First-principles data

formula & symmetry & case & functional & remark & result & experiment \\
\hline
Pd3InSn & C2/m & - & DFT-PBEsol & - & lowest zone-centre optic mode frequency (negative when imaginary) 51.90 cm^-1 & - \\
Y2AlIr3 & R-3m & - & WC & doubtful: it includes the strain energy of another functional's geometry & ΔHf -0.90 eV atom⁻¹ & - \\
Bi2OSF2 & Pmc21 & - & DFT-HSE06 & - & computed energy band gap 3.33 eV & - \\
(010) Sr2AuIn3 surface & Cm & film 4.9 angstroms in thickness & PBEsol+D3(BJ) & - & density of states N(E) averaged over approximately EF ± 0.2 eV 0.801 states/eV per atom & - \\
Ge3Pb5 & Fmm2 & - & DFT-PBEsol & - & ΔHf 0.28 eV atom⁻¹ & - \\
MgHgTe2 & P3m1 & - & DFT-HSE06 & - & ΔHf -0.65 eV atom⁻¹ & - \\
GaAl5P5As & Pm & neutral lithium interstitial, supercell of 24 atoms & DFT-r2SCAN & - & largest displacement magnitude among host-lattice atoms 0.068 Å & - \\
(11-20) MgV4AlC2 surface & P-6m2 & film 4.4 angstroms in thickness & DFT-r2SCAN & - & surface energy σ 2.55 J/m^2 & - \\
(11-20) LaPdAuIn surface & R3m & film 9.4 angstroms in thickness & MS1 & - & vacuum work function 3.66 eV & - \\
Al5BN3As3 & P3m1 & oxygen-for-nitrogen substitution (site 1 of 3), 1/12 substitution & DFT (LDA) & doubtful: it includes the strain energy of another functional's geometry & energy of substitution -0.99 eV & - \\
Hf3Ni7 & P-1 & Ti substituting for Hf (12-fold site), 8.33% Ti & r2SCAN+SOC & - & density of states N(E) averaged over approximately EF ± 0.4 eV 0.653 states/eV per atom & - \\
TaCrN & P31m & carbon-for-nitrogen substitution (site 2 of 2), 1/9 substitution & DFT-r2SCAN & - & lattice parameter a 5.073 Å; c 4.638 Å; ⟨d⟩ from the doped site to its 6 NNs 2.049 Å; volume change per atom 0.307 % & - \\
In2Ga4P3Sb3 & P3m1 & neutral indium vacancy (next to 3 P and 1 Sb), supercell of 48 atoms & DFT-PBEsol & doubtful: the moment doesn't fit the electron count, so bands are partly filled on this k-mesh & total spin moment ms of the cell 0.654 μ_B; largest atomic spin magnetic moment 0.042 μ_B & - \\
SnGeO3 & P21/c & - & DFT-HSE06 & - & computed min. direct gap 2.965 eV; reciprocal of the direction-averaged inverse hole effective mass 1.246 mₑ & - \\
ZrNbSe2Te2 & P2/m & antimony-for-tellurium substitution, 1/8 substitution & DFT (LDA) & - & density of states N(E) averaged over approximately EF ± 0.4 eV 0.555 states/eV per atom & - \\
(010) InGaSe3 surface & Cc & film 6.0 angstroms in thickness & DFT-PBEsol & - & computed min. direct gap 1.403 eV & - \\
SiAsS & - & two-dimensional crystal & DFT-PBEsol & - & conduction band minimum below the vacuum level 3.76 eV & - \\
Sn5Ge4Si3 & P3m1 & bismuth-for-silicon substitution (next to 3 Ge and 1 Sn), 1/9 substitution & vdW-DF2 & doubtful & total spin moment ms of the cell 0.335 μ_B; largest atomic spin magnetic moment 0.032 μ_B & - \\
(11-20) SrBiO3 surface & R-3 & film 9.1 angstroms in thickness & DFT-HSE06 & - & surface energy σ 0.50 J/m^2 & - \\
HfRhAs & Pnma & neutral arsenic vacancy, supercell of 24 atoms & AM05 & - & density of states N(E) averaged over approximately EF ± 0.4 eV 0.421 states/eV per atom & - \\
MgFe4Rh5 & P4/mmm & - & HSE03 & - & magnetic moment 1.86 Bohr magnetons per atom & - \\
VSnPt2Se8 & C2/m & two-dimensional crystal, 1-layer-thick film & BEEF-vdW & doubtful: it includes the strain energy of another functional's geometry & ΔHf -0.31 eV atom⁻¹ & - \\
Hf4Ti2Al3C3 & C2/c & nitrogen-for-carbon substitution (site 2 of 2), 1/6 substitution & DFT-PBEsol & doubtful & energy of substitution -2.01 eV & - \\
iron vanadate-IV & - & neutral iron vacancy, supercell of 24 atoms & PBE0 & not the ground state; doubtful: the cell isn't fully relaxed & computed maximum bandgap in the neighbourhood of the Fermi energy 2.667 eV; computed occupied-unoccupied gap 2.667 eV; total spin moment ms of the cell 12 μ_B; largest atomic spin magnetic moment 4.108 μ_B & undoped FeVO4 (phase I, P-1): band gap 2.1 eV \\